Calculated properties

Compound; Symmetry; Functional; Average distance from the Re site to its 6 nearest neighbors [Å]
ReSeS; P2/m; r2SCAN+rVV10; 2.465